Relaxed structures from a DFT study of an O vacancy near the interface of amorphous La2O3 on amorphous SiO2

They can include metastable forms and reference structures, such as a clean host or a free molecule. Learned potentials proposed many of the starting structures, and made any amorphous part.

A periodic cell (La36O123Si35), relaxed in r2SCAN:
194
Lattice="11 0 0 0 11 0 0 0 26.0342" pbc="T T T"
Si 1.35 3.902 0.057
La 4.882 10.46 0.054
O 5.718 8.096 0.246
O 0.933 8.207 0.331
La 1.333 0.877 0.47
O 7.402 10.844 0.55
O 9.968 0.436 0.801
La 8.703 2.99 0.752
O 2.726 3.373 0.814
O 0.11 3.299 0.905
La 10.303 6.46 0.885
O 3.003 10.456 1.09
La 2.789 7.003 1.346
O 6.122 3.269 1.522
O 8.774 4.997 2.163
La 7.228 8.981 2.41
O 5.383 10.566 2.41
O 0.867 6.102 2.573
O 9.512 8.336 2.582
O 8.617 2.051 2.824
La 6.484 5.3 2.807
O 1.316 0.972 2.921
O 4.103 5.698 2.883
La 10.062 0.048 3.274
La 2.724 3.762 3.311
La 6.373 1.512 3.441
O 2.72 8.271 3.353
La 3.136 10.62 3.487
O 4.093 2.164 4.046
O 6.417 7.49 3.998
La 9.677 3.908 4.174
La 0.205 7.587 4.207
O 7.902 10.329 4.302
O 6.988 4.015 4.566
O 1.006 3.63 4.874
La 3.995 7.085 4.861
O 0.408 9.873 4.882
O 10.089 1.653 5.032
O 3.585 4.881 5.567
O 10.039 5.764 5.624
O 6.277 1.397 5.813
La 1.206 1.48 5.82
La 7.586 8.608 5.965
O 3.031 10.736 5.98
O 1.85 7.336 6.053
La 5.352 3.492 6.208
La 8.458 1.05 6.492
La 1.447 5.106 6.757
La 1.371 9.416 7.053
O 8.727 3.13 7.589
O 7.412 10.268 7.598
La 4.875 10.678 7.646
O 10.617 0.175 7.689
O 1.491 2.782 7.743
La 8.814 5.629 7.745
O 9 7.955 7.695
O 6.234 4.899 8.134
O 5.022 2.023 8.316
O 10.913 5.243 8.601
O 2.813 10.082 8.652
O 2.896 5.358 8.862
La 4.848 6.664 9.149
La 9.35 9.806 9.131
La 10.558 2.83 9.207
La 7.021 2.975 9.305
La 3.152 2.916 9.411
O 5.174 9.089 9.772
O 8.871 1.35 10.03
O 8.601 4.535 10.158
La 1.178 6.074 10.45
O 0.174 8.551 10.491
O 1.145 3.668 10.762
La 2.89 9.818 10.862
O 2.648 1.221 10.979
O 6.168 6.552 11.149
O 3.217 7.247 11.133
O 8.534 9.81 11.393
O 4.184 3.822 11.542
O 6.54 2.419 11.61
La 6.393 8.856 11.647
La 8.525 1.123 12.234
La 8.068 5.348 12.157
Si 5.395 3.191 12.443
O 4.883 10.564 12.399
La 1.999 2.591 12.619
La 10.317 8.75 12.635
O 10.674 6.25 12.657
La 4.265 6.109 12.825
O 0.01 1.435 13.002
O 1.595 9.682 13.066
O 6.011 4.455 13.233
O 1.968 5.064 13.223
O 8.86 3.346 13.252
O 4.621 2.095 13.414
O 8.207 7.623 13.354
Si 4.774 0.482 13.697
Si 0.586 5.623 13.846
O 5.696 7.74 13.885
O 9.521 10.665 14.034
Si 10.617 0.768 14.441
O 3.383 0.182 14.482
Si 2.087 10.191 14.502
O 6.147 0.326 14.592
Si 7.15 7.757 14.585
Si 9.478 3.474 14.727
O 10.775 4.478 14.684
O 0.958 6.835 14.926
O 0.913 0.103 15.199
O 9.977 2.028 15.302
O 3.542 6.36 15.43
O 2.531 8.894 15.386
O 7.377 9.132 15.43
O 8.306 4.08 15.695
O 7.439 6.565 15.659
Si 2.238 7.361 15.758
Si 6.729 10.523 15.891
O 5.665 4.754 16.191
Si 7.265 5.131 16.355
Si 4.257 5.415 16.605
O 7.83 0.405 16.69
O 5.465 10.269 16.875
O 3.13 4.304 16.957
O 2.098 7.316 17.374
O 0.984 2.894 17.734
O 7.628 5.18 17.95
O 4.501 6.407 17.862
Si 8.297 1.163 18.032
O 9.907 1.339 18.13
O 7.583 2.61 18.165
Si 2.39 3.548 18.183
Si 3.354 7.43 18.41
Si 5.198 9.896 18.417
O 3.929 8.917 18.503
O 3.416 2.395 18.651
Si 10.769 2.558 18.761
O 9.778 3.839 18.917
Si 8.156 3.957 18.873
O 6.538 9.18 19.029
O 4.842 0.239 19.249
O 7.856 0.377 19.365
O 1.968 4.567 19.381
Si 3.775 1.311 19.791
O 2.898 6.954 19.859
Si 7.603 9.934 20.002
O 0.392 2.186 20.22
O 9.047 9.227 20.233
O 2.439 0.532 20.268
O 7.618 4.077 20.392
Si 2.523 5.544 20.542
O 4.415 2.157 21.022
Si 1.115 1.012 21.086
O 3.854 4.815 21.087
O 0.325 8.214 21.204
O 0.049 10.813 21.172
Si 10.256 9.422 21.321
O 6.814 10.128 21.392
O 1.5 5.946 21.743
Si 4.406 3.53 21.875
Si 7.462 3.824 21.974
O 2.854 8.123 22.244
Si 1.336 7.499 22.254
O 5.888 3.865 22.376
O 1.651 1.545 22.519
O 8.031 2.37 22.451
O 8.164 5.011 22.795
O 9.542 9.418 22.759
Si 6.299 10.104 22.889
O 4.744 9.714 23.102
O 3.506 3.336 23.209
Si 3.867 8.387 23.456
O 6.386 0.571 23.561
O 7.164 9.043 23.747
Si 2.459 2.188 23.775
O 4.911 7.21 23.798
O 0.818 7.78 23.756
Si 7.576 1.661 23.852
Si 8.745 8.711 23.947
O 8.982 7.135 24.018
Si 8.312 5.67 24.264
O 8.814 0.853 24.54
O 1.351 2.976 24.68
O 0.963 10.355 24.734
O 3.373 1.325 24.793
O 3.038 8.673 24.835
O 7.011 2.727 24.89
Si 1.33 8.839 24.948
O 6.86 5.937 24.979
O 9.224 4.892 25.294
Si 5.525 6.83 25.282
O 9.181 9.311 25.381
La 4.885 3.501 25.704
O 1.347 5.478 25.898
Si 8.84 10.845 25.863
O 4.527 5.78 25.986

A periodic cell (La36O123Si35), relaxed in r2SCAN:
194
Lattice="11 0 0 0 11 0 0 0 26.0342" pbc="T T T"
Si 1.3 3.938 0.077
La 4.852 10.483 0.086
O 5.67 8.133 0.266
O 0.872 8.236 0.316
La 1.287 0.903 0.457
O 7.346 10.874 0.563
O 9.908 0.485 0.819
La 8.657 3.032 0.802
O 0.045 3.307 0.878
O 2.664 3.423 0.865
La 10.247 6.509 0.927
O 2.96 10.462 1.111
La 2.739 7.067 1.349
O 5.958 3.301 1.587
O 8.695 5.025 2.2
La 7.213 9.082 2.5
O 5.335 10.625 2.459
O 0.8 6.159 2.609
O 9.535 8.432 2.633
La 6.363 5.39 2.805
O 1.219 1.008 2.859
O 8.491 2.067 2.87
O 4.027 5.811 2.913
La 10.034 0.127 3.257
O 2.602 8.312 3.337
La 2.665 3.914 3.363
La 6.248 1.62 3.467
La 3.042 10.623 3.494
O 6.376 7.546 3.991
La 0.233 7.685 4.223
O 3.768 2.145 4.277
La 9.486 4.059 4.28
O 7.989 10.301 4.396
O 6.815 4.015 4.521
O 0.897 3.84 4.907
La 3.999 7.322 4.939
O 0.667 10.086 4.927
O 10.088 1.762 4.99
O 9.505 6.093 5.523
O 3.645 5.024 5.581
La 1.187 1.611 5.671
O 6.259 1.418 5.792
O 3.569 9.867 5.873
La 7.885 8.366 5.96
O 1.774 7.388 6.117
La 5.309 3.534 6.288
La 8.441 1.001 6.407
La 1.622 5.131 6.861
La 1.575 9.54 7.042
O 8.771 3.119 7.54
O 7.569 10.173 7.518
O 1.633 2.75 7.619
La 5.094 10.526 7.6
O 10.707 0.364 7.658
La 8.824 5.624 7.897
O 9.145 7.921 7.896
O 6.304 4.834 8.146
O 5.17 1.938 8.331
O 10.986 5.124 8.602
O 2.914 10.746 8.592
O 2.978 5.254 8.84
La 10.63 2.674 9.024
La 9.502 9.858 9.114
La 4.908 6.52 9.155
La 7.084 2.916 9.321
La 3.156 2.34 9.383
O 5.078 9.016 9.697
O 8.935 1.319 10.006
O 8.598 4.55 10.191
O 0.407 8.871 10.447
La 1.342 5.751 10.484
O 1.222 3.417 10.7
La 2.824 9.722 10.781
O 3.251 7.105 11.12
O 2.687 1.006 11.192
O 6.213 6.521 11.167
O 8.583 9.768 11.336
O 4.198 3.666 11.453
O 6.568 2.284 11.598
La 6.421 8.825 11.572
La 8.589 1.082 12.216
La 8.103 5.329 12.191
Si 5.406 3.085 12.382
O 4.915 10.458 12.385
O 10.697 6.226 12.621
La 10.393 8.747 12.571
La 2.042 2.515 12.67
La 4.333 6.055 12.822
O 0.033 1.381 13.004
O 1.97 5.015 13.137
O 1.656 9.589 13.069
O 6.015 4.365 13.162
O 8.869 3.291 13.258
O 8.257 7.648 13.327
O 4.648 2.012 13.394
Si 4.808 0.397 13.667
Si 0.606 5.583 13.804
O 5.747 7.716 13.852
O 9.569 10.594 14.027
Si 10.653 0.707 14.441
O 3.433 0.106 14.484
Si 2.136 10.124 14.497
O 6.186 0.26 14.563
O 10.807 4.426 14.639
Si 7.199 7.748 14.558
Si 9.51 3.418 14.721
O 0.999 6.77 14.897
O 0.961 0.051 15.182
O 10.015 1.974 15.3
O 3.575 6.303 15.413
O 2.56 8.836 15.403
O 7.4 9.088 15.465
O 7.494 6.512 15.589
O 8.356 4.037 15.705
Si 2.267 7.299 15.745
Si 6.756 10.496 15.887
O 5.705 4.729 16.172
Si 7.309 5.104 16.333
Si 4.293 5.374 16.598
O 7.846 0.405 16.676
O 5.492 10.271 16.88
O 3.168 4.26 16.954
O 2.116 7.239 17.359
O 0.988 2.884 17.724
O 7.653 5.18 17.932
O 4.528 6.373 17.853
Si 8.295 1.163 18.027
O 9.905 1.334 18.142
O 7.588 2.614 18.172
Si 2.392 3.54 18.181
Si 3.374 7.397 18.39
Si 5.191 9.883 18.41
O 3.929 8.892 18.451
O 3.398 2.389 18.689
Si 10.774 2.555 18.757
O 9.79 3.84 18.91
Si 8.169 3.963 18.872
O 6.516 9.169 19.057
O 4.81 0.216 19.25
O 7.83 0.375 19.349
O 1.951 4.591 19.345
Si 3.762 1.293 19.815
O 2.928 6.952 19.852
Si 7.576 9.945 20.016
O 0.401 2.195 20.217
O 2.428 0.52 20.307
O 9.021 9.244 20.256
O 7.644 4.1 20.397
Si 2.509 5.548 20.523
O 4.42 2.133 21.042
Si 1.1 1.022 21.104
O 3.817 4.784 21.069
O 0.306 8.24 21.2
O 0.019 10.838 21.196
Si 10.232 9.441 21.338
O 6.789 10.17 21.403
O 1.486 5.967 21.718
Si 4.397 3.522 21.869
Si 7.453 3.863 21.98
Si 1.319 7.516 22.242
O 2.835 8.145 22.24
O 5.875 3.899 22.352
O 1.625 1.574 22.535
O 8.008 2.414 22.487
O 8.134 5.053 22.816
O 9.523 9.429 22.779
Si 6.266 10.145 22.9
O 4.713 9.745 23.111
O 3.509 3.34 23.213
Si 3.835 8.418 23.463
O 6.343 0.615 23.57
O 0.795 7.789 23.744
Si 2.438 2.219 23.786
O 4.873 7.239 23.818
O 7.133 9.086 23.759
Si 7.529 1.705 23.88
Si 8.711 8.745 23.969
O 8.942 7.169 24.061
Si 8.27 5.703 24.292
O 8.765 0.889 24.558
O 1.347 3.037 24.685
O 0.915 10.376 24.719
O 3.333 1.355 24.821
O 2.994 8.705 24.835
O 6.957 2.758 24.932
Si 1.284 8.861 24.933
O 6.814 5.968 24.999
O 9.171 4.926 25.331
Si 5.483 6.865 25.305
O 9.141 9.353 25.402
La 4.81 3.533 25.719
O 1.285 5.517 25.941
Si 8.785 10.883 25.878
O 4.488 5.816 26.018

A periodic cell (La36O123Si35, charge +1, net moment 1 μB), relaxed in r2SCAN:
194
Lattice="11 0 0 0 11 0 0 0 26.0342" pbc="T T T"
O 4.531 5.825 0.038
Si 1.313 3.94 0.077
La 4.87 10.495 0.064
O 5.71 8.141 0.296
O 0.876 8.238 0.325
La 1.305 0.905 0.452
O 7.364 10.874 0.575
O 9.922 0.496 0.82
La 8.677 3.029 0.789
O 0.06 3.325 0.896
O 2.68 3.431 0.865
La 10.262 6.496 0.9
O 2.994 10.478 1.12
La 2.747 7.074 1.332
O 5.938 3.319 1.589
O 8.697 5.03 2.195
La 7.221 9.09 2.482
O 5.364 10.631 2.478
O 0.824 6.158 2.598
O 9.536 8.431 2.647
La 6.354 5.407 2.757
O 1.231 0.998 2.873
O 8.483 2.071 2.872
O 4.023 5.834 2.936
La 10.046 0.139 3.25
La 2.653 3.931 3.348
O 2.6 8.317 3.34
La 6.239 1.662 3.443
La 3.07 10.632 3.488
O 6.372 7.572 4.029
La 0.253 7.681 4.197
O 3.734 2.156 4.298
La 9.46 4.075 4.276
O 8.06 10.254 4.44
O 6.804 4.043 4.49
O 0.887 3.867 4.901
La 3.988 7.332 4.92
O 10.083 1.776 4.987
O 0.658 10.077 4.951
O 9.473 6.164 5.493
La 1.189 1.634 5.648
O 3.654 5.051 5.605
O 6.258 1.423 5.776
La 7.912 8.35 5.903
O 3.621 9.803 5.884
O 1.778 7.4 6.14
La 5.318 3.556 6.277
La 8.441 0.995 6.402
La 1.627 5.13 6.87
La 1.569 9.549 7.048
O 8.766 3.134 7.529
O 7.524 10.153 7.484
O 1.619 2.748 7.611
La 5.1 10.598 7.584
O 10.683 0.348 7.658
La 8.841 5.635 7.91
O 9.126 7.93 7.877
O 6.33 4.907 8.095
O 5.166 1.974 8.312
O 10.986 5.118 8.604
O 2.919 10.776 8.572
O 2.971 5.233 8.852
La 10.622 2.66 9.016
La 9.477 9.868 9.116
La 4.872 6.526 9.203
La 7.083 2.957 9.316
La 3.143 2.357 9.387
O 5.076 8.962 9.63
O 8.897 1.329 9.985
O 8.58 4.584 10.188
O 0.396 8.911 10.421
La 1.327 5.728 10.507
O 1.205 3.403 10.697
La 2.794 9.735 10.776
O 3.242 7.094 11.114
O 2.673 1.005 11.184
O 6.181 6.511 11.168
O 8.556 9.767 11.324
O 4.183 3.681 11.438
O 6.559 2.315 11.578
La 6.406 8.818 11.575
La 8.562 1.088 12.211
La 8.086 5.329 12.213
Si 5.388 3.098 12.371
O 4.915 10.466 12.353
O 10.682 6.234 12.62
La 10.374 8.753 12.568
La 2.025 2.504 12.68
La 4.309 6.059 12.856
O 0.011 1.379 12.982
O 1.643 9.58 13.048
O 1.946 5.011 13.128
O 5.989 4.373 13.164
O 8.85 3.288 13.251
O 8.232 7.657 13.309
O 4.638 2.01 13.371
Si 4.801 0.396 13.647
Si 0.587 5.585 13.807
O 5.732 7.727 13.843
O 9.553 10.591 14.005
O 3.419 0.102 14.448
Si 10.636 0.705 14.423
O 6.173 0.252 14.549
Si 2.124 10.118 14.478
O 10.786 4.424 14.63
Si 7.185 7.754 14.555
Si 9.491 3.415 14.718
O 0.987 6.767 14.897
O 0.949 0.051 15.153
O 10 1.969 15.283
O 3.56 6.306 15.416
O 2.546 8.835 15.386
O 7.39 9.092 15.46
O 7.484 6.506 15.567
O 8.335 4.034 15.696
Si 2.251 7.302 15.749
Si 6.742 10.499 15.885
O 5.69 4.737 16.17
Si 7.295 5.105 16.332
Si 4.279 5.378 16.607
O 7.83 0.413 16.67
O 5.48 10.271 16.876
O 3.154 4.265 16.956
O 2.104 7.252 17.361
O 0.975 2.893 17.726
O 7.644 5.181 17.927
O 4.513 6.38 17.857
Si 8.284 1.165 18.026
O 9.894 1.341 18.132
O 7.574 2.615 18.176
Si 2.381 3.542 18.185
Si 3.361 7.406 18.395
Si 5.185 9.887 18.412
O 3.92 8.9 18.454
O 3.389 2.39 18.687
Si 10.762 2.559 18.758
O 9.775 3.841 18.919
Si 8.156 3.965 18.874
O 6.511 9.171 19.055
O 4.81 0.222 19.25
O 7.83 0.37 19.348
O 1.949 4.59 19.355
Si 3.759 1.297 19.814
O 2.912 6.96 19.857
Si 7.575 9.94 20.014
O 0.394 2.193 20.215
O 2.428 0.523 20.312
O 9.02 9.239 20.261
O 7.623 4.106 20.398
Si 2.507 5.552 20.527
O 4.416 2.142 21.041
Si 1.096 1.024 21.1
O 3.823 4.798 21.073
O 0.319 8.243 21.207
O 0.016 10.839 21.197
Si 10.236 9.439 21.337
O 6.788 10.161 21.407
O 1.489 5.966 21.731
Si 4.394 3.529 21.868
Si 7.445 3.869 21.981
Si 1.328 7.516 22.248
O 2.851 8.133 22.261
O 5.869 3.897 22.373
O 1.619 1.574 22.537
O 8.007 2.424 22.494
O 8.127 5.064 22.816
O 9.535 9.423 22.784
Si 6.279 10.135 22.905
O 4.727 9.737 23.145
O 3.501 3.347 23.214
Si 3.847 8.407 23.483
O 6.357 0.604 23.582
Si 2.437 2.218 23.78
O 0.802 7.794 23.752
O 7.147 9.076 23.767
Si 7.535 1.705 23.881
O 4.885 7.232 23.855
Si 8.726 8.742 23.974
O 8.963 7.166 24.089
Si 8.284 5.7 24.293
O 8.777 0.899 24.566
O 1.349 3.026 24.696
O 0.932 10.379 24.736
O 3.34 1.358 24.818
O 6.96 2.748 24.947
O 3.004 8.697 24.857
Si 1.292 8.86 24.939
O 6.839 5.966 25.026
O 9.191 4.908 25.321
Si 5.515 6.871 25.334
O 9.156 9.358 25.407
La 4.816 3.543 25.686
O 1.305 5.519 25.931
Si 8.8 10.887 25.878

A periodic cell (La36O123Si35, charge +1, net moment 1 μB), relaxed in r2SCAN:
194
Lattice="11 0 0 0 11 0 0 0 26.0342" pbc="T T T"
La 4.824 10.499 0.038
Si 1.415 3.842 0.08
O 4.595 5.806 0.112
O 0.829 8.11 0.322
O 5.69 8.157 0.275
La 1.284 0.791 0.453
O 7.324 10.91 0.544
O 9.883 0.473 0.841
La 8.614 2.984 0.784
La 10.445 6.146 0.77
O 2.711 3.246 0.905
O 0.056 3.484 0.886
O 2.954 10.333 1.119
La 2.823 7.148 1.359
O 6.024 3.32 1.578
O 8.736 5.041 2.138
La 7.16 9.182 2.476
O 5.323 10.685 2.456
O 0.917 6.109 2.583
O 1.205 0.936 2.799
La 6.394 5.419 2.76
O 8.522 2.132 2.875
O 4.073 5.861 2.942
La 10.03 0.157 3.323
O 9.422 8.68 3.257
La 2.669 3.983 3.374
O 2.624 8.323 3.375
La 6.323 1.621 3.527
La 3.051 10.656 3.507
O 6.393 7.627 4.008
La 0.327 7.662 4.21
La 9.521 4.085 4.253
O 7.808 10.596 4.335
O 3.558 2.129 4.412
O 6.799 4.047 4.497
O 0.909 3.896 4.897
O 10.099 1.816 5.028
La 4.045 7.367 4.951
O 0.729 10.134 4.998
O 9.558 6.127 5.475
O 3.651 5.09 5.601
La 1.24 1.674 5.689
La 8.071 8.486 5.734
O 6.212 1.494 5.859
O 3.673 9.794 5.899
O 1.807 7.431 6.149
La 5.317 3.623 6.315
La 8.437 1.115 6.451
La 1.621 5.173 6.879
La 1.591 9.568 7.068
O 7.573 10.198 7.419
O 8.76 3.234 7.541
O 1.611 2.808 7.642
La 5.135 10.652 7.566
O 10.68 0.41 7.686
O 9.273 8.029 7.692
La 8.851 5.722 7.861
O 6.328 4.973 8.104
O 5.176 2.038 8.358
O 10.979 5.189 8.608
O 2.943 10.838 8.566
O 2.967 5.305 8.849
La 10.614 2.737 9.039
La 9.488 9.904 9.069
La 4.877 6.584 9.201
La 7.078 3.048 9.346
La 3.142 2.369 9.401
O 5.099 9.006 9.632
O 8.876 1.383 9.967
O 8.594 4.664 10.191
O 0.413 8.918 10.399
La 1.332 5.786 10.508
O 1.204 3.451 10.707
La 2.806 9.766 10.777
O 3.252 7.143 11.119
O 2.659 1.028 11.201
O 6.184 6.542 11.171
O 8.562 9.784 11.291
O 4.179 3.697 11.458
O 6.557 2.336 11.593
La 6.411 8.847 11.584
La 8.56 1.103 12.189
La 8.092 5.361 12.226
Si 5.387 3.115 12.39
O 4.907 10.49 12.354
La 10.377 8.775 12.542
O 10.681 6.26 12.631
La 2.016 2.541 12.687
La 4.312 6.082 12.853
O 0.015 1.381 12.971
O 1.651 9.576 13.046
O 1.952 5.048 13.127
O 8.861 3.298 13.231
O 5.991 4.395 13.173
O 8.232 7.682 13.304
O 4.637 2.026 13.391
Si 4.795 0.409 13.656
Si 0.589 5.603 13.81
O 5.732 7.742 13.849
O 9.545 10.598 13.985
Si 10.633 0.705 14.409
O 3.415 0.104 14.457
Si 2.122 10.116 14.479
O 6.17 0.251 14.553
O 10.797 4.42 14.615
Si 7.188 7.761 14.554
Si 9.497 3.415 14.701
O 0.98 6.766 14.92
O 0.939 0.043 15.146
O 9.997 1.968 15.271
O 3.558 6.302 15.423
O 2.542 8.833 15.393
O 7.395 9.089 15.468
O 7.487 6.5 15.552
O 8.339 4.03 15.677
Si 2.251 7.301 15.761
Si 6.729 10.489 15.887
O 5.693 4.728 16.16
Si 7.297 5.098 16.315
Si 4.276 5.355 16.599
O 7.81 0.389 16.697
O 3.156 4.23 16.934
O 5.451 10.244 16.855
O 2.107 7.24 17.373
O 0.978 2.846 17.718
O 7.654 5.165 17.91
O 4.508 6.338 17.865
Si 8.276 1.14 18.046
O 9.888 1.309 18.14
O 7.573 2.594 18.175
Si 2.382 3.508 18.165
Si 3.365 7.37 18.408
Si 5.185 9.858 18.395
O 3.931 8.86 18.474
O 3.394 2.366 18.683
Si 10.764 2.527 18.754
O 9.78 3.815 18.909
Si 8.16 3.948 18.858
O 6.532 9.153 19.006
O 4.811 0.191 19.236
O 1.941 4.564 19.322
O 7.83 0.355 19.382
Si 3.753 1.259 19.8
O 2.92 6.914 19.869
Si 7.568 9.905 20.008
O 0.395 2.164 20.216
O 2.417 0.482 20.282
O 9.01 9.206 20.275
O 7.619 4.092 20.378
Si 2.487 5.503 20.517
O 4.401 2.083 21.045
Si 1.093 0.981 21.087
O 3.772 4.724 21.094
O 0.313 8.213 21.213
O 0.005 10.805 21.194
Si 10.228 9.405 21.347
O 6.738 10.065 21.384
O 1.455 5.916 21.706
Si 4.377 3.467 21.877
Si 7.428 3.863 21.958
Si 1.313 7.458 22.241
O 5.853 3.867 22.346
O 2.838 8.073 22.273
O 1.631 1.506 22.53
O 8.005 2.429 22.49
O 8.075 5.096 22.767
O 9.54 9.385 22.803
Si 6.272 10.06 22.898
O 3.52 3.256 23.245
O 4.721 9.671 23.183
O 6.385 0.541 23.538
Si 3.829 8.339 23.501
O 7.146 8.994 23.744
Si 2.459 2.111 23.785
O 0.782 7.692 23.751
Si 7.524 1.677 23.856
O 4.863 7.16 23.875
Si 8.728 8.701 23.992
O 9 7.129 24.131
Si 8.275 5.673 24.261
O 8.779 0.905 24.561
O 1.373 2.896 24.729
O 0.881 10.269 24.749
O 3.347 1.221 24.804
O 6.904 2.695 24.921
O 2.968 8.616 24.866
Si 1.256 8.753 24.944
O 6.861 5.963 25.036
O 9.176 4.783 25.212
Si 5.53 6.854 25.351
O 9.107 9.351 25.424
La 4.832 3.533 25.729
O 1.548 5.413 25.873
Si 8.772 10.89 25.871

A periodic cell (La36O123Si35, charge +2), relaxed in r2SCAN:
194
Lattice="11 0 0 0 11 0 0 0 26.0342" pbc="T T T"
Si 1.402 3.708 0.122
O 4.578 5.722 0.059
O 0.848 8.007 0.326
O 5.667 8.075 0.263
La 1.203 0.656 0.378
O 7.247 10.847 0.481
La 8.543 2.928 0.7
La 10.458 6.038 0.672
O 9.79 0.437 0.778
O 2.686 3.08 0.93
O 0.027 3.39 0.923
O 2.925 10.293 1.032
La 2.84 6.974 1.36
O 6.073 3.274 1.53
O 8.762 5.04 2.063
La 6.995 9.121 2.376
O 5.294 10.535 2.377
O 0.819 5.971 2.61
O 1.053 0.601 2.744
O 8.546 2.137 2.813
La 6.483 5.299 2.752
O 4.117 5.679 2.915
La 9.834 0.212 3.238
O 2.735 8.195 3.34
La 2.788 3.729 3.414
La 3.007 10.592 3.393
La 6.235 1.56 3.549
O 9.434 8.776 3.715
O 3.849 1.837 4.026
La 9.859 3.969 4.041
O 6.435 7.583 4.044
La 0.402 7.574 4.192
O 7.587 10.627 4.224
O 6.831 3.981 4.518
O 1.047 3.542 4.872
La 4.101 7.1 4.92
O 10.051 1.648 5.056
O 10.121 5.746 5.542
O 1.667 10.148 5.538
O 3.66 4.844 5.614
La 7.989 8.73 5.627
O 1.897 7.21 5.866
O 6.111 1.432 5.95
La 1.093 1.359 6.101
La 5.464 3.66 6.399
La 8.373 1.336 6.566
La 1.483 5.084 6.755
O 4.409 8.607 6.926
O 9.37 8.133 7.442
La 2.094 8.905 7.418
O 7.635 10.299 7.492
O 8.582 3.38 7.637
La 8.913 5.803 7.724
O 10.494 0.69 7.788
O 1.598 2.878 7.81
La 5.278 10.723 7.799
O 6.29 5.309 8.017
O 5.23 2.204 8.465
O 2.627 6.503 8.546
O 10.949 5.277 8.581
O 3.005 10.872 8.593
La 9.559 9.928 8.992
La 4.86 6.981 9.094
La 10.559 2.965 9.24
La 3.126 2.295 9.47
La 7.018 3.338 9.504
O 5.262 9.243 9.744
O 8.786 1.624 10.052
O 8.659 4.858 10.205
La 1.273 6.191 10.42
O 0.515 8.748 10.353
O 1.286 3.673 10.698
La 2.845 9.847 10.93
O 6.223 6.708 11.165
O 3.329 7.334 11.154
O 8.657 9.836 11.226
O 2.546 1.086 11.272
O 4.184 3.751 11.42
O 6.489 2.322 11.635
La 6.475 8.957 11.705
La 8.514 1.189 12.214
La 8.113 5.52 12.257
Si 5.355 3.171 12.403
O 4.846 10.577 12.402
O 10.661 6.388 12.639
La 10.363 8.865 12.584
La 1.954 2.752 12.693
La 4.331 6.172 12.836
O 0.015 1.475 12.971
O 6.003 4.468 13.119
O 1.97 5.226 13.118
O 1.632 9.649 13.089
O 8.859 3.403 13.187
O 4.565 2.131 13.426
O 8.244 7.8 13.359
Si 4.743 0.512 13.698
Si 0.589 5.722 13.8
O 5.745 7.796 13.886
O 9.538 10.679 13.975
Si 10.622 0.793 14.404
O 3.387 0.183 14.52
O 10.826 4.476 14.546
Si 2.097 10.196 14.532
O 6.14 0.346 14.56
Si 7.188 7.841 14.611
Si 9.495 3.505 14.662
O 0.939 6.859 14.943
O 0.9 0.119 15.172
O 9.963 2.055 15.247
O 3.531 6.361 15.419
O 2.516 8.904 15.429
O 7.375 9.185 15.486
O 8.347 4.134 15.636
O 7.502 6.59 15.6
Si 2.23 7.363 15.777
Si 6.683 10.573 15.898
O 5.69 4.801 16.115
Si 7.291 5.163 16.314
Si 4.258 5.389 16.575
O 7.774 0.45 16.701
O 5.394 10.307 16.84
O 3.16 4.232 16.885
O 2.087 7.272 17.385
O 0.962 2.861 17.685
O 7.637 5.192 17.907
O 4.482 6.341 17.863
Si 8.259 1.171 18.056
O 9.871 1.336 18.119
Si 2.382 3.505 18.114
O 7.553 2.621 18.172
Si 3.35 7.38 18.414
Si 5.167 9.879 18.377
O 3.929 8.865 18.476
O 3.381 2.353 18.639
Si 10.751 2.552 18.73
Si 8.145 3.972 18.849
O 9.766 3.838 18.899
O 6.54 9.177 18.931
O 4.801 0.194 19.25
O 1.952 4.562 19.273
O 7.832 0.369 19.39
Si 3.721 1.258 19.775
O 2.901 6.912 19.869
Si 7.566 9.896 19.965
O 2.382 0.476 20.244
O 0.375 2.171 20.191
O 9.002 9.189 20.239
O 7.578 4.101 20.359
Si 2.462 5.489 20.485
Si 1.059 0.972 21.049
O 4.339 2.084 21.034
O 3.735 4.724 21.103
O 0.301 8.198 21.214
O 10.972 10.795 21.165
Si 10.212 9.387 21.321
O 6.717 9.996 21.338
O 1.394 5.866 21.654
Si 4.328 3.459 21.875
Si 7.377 3.84 21.928
Si 1.278 7.393 22.221
O 5.809 3.846 22.34
O 2.811 7.986 22.263
O 7.946 2.394 22.441
O 1.586 1.483 22.504
O 8.038 5.066 22.737
O 9.52 9.342 22.778
Si 6.246 9.986 22.845
O 3.472 3.235 23.249
O 4.699 9.584 23.154
O 6.33 0.473 23.478
Si 3.822 8.24 23.469
O 7.125 8.932 23.706
Si 7.457 1.621 23.787
Si 2.421 2.067 23.757
O 4.877 7.08 23.842
O 0.771 7.567 23.752
Si 8.708 8.644 23.956
O 8.997 7.074 24.118
Si 8.265 5.619 24.228
O 8.713 0.846 24.495
O 3.314 1.147 24.745
O 1.333 2.801 24.749
O 0.857 10.136 24.709
O 2.971 8.512 24.848
O 6.834 2.623 24.868
Si 1.261 8.63 24.931
O 6.877 5.906 25.047
O 9.178 4.696 25.142
Si 5.527 6.776 25.324
O 9.064 9.297 25.398
La 4.789 3.45 25.72
Si 8.692 10.837 25.804
O 1.58 5.276 25.91
La 4.756 10.431 25.939
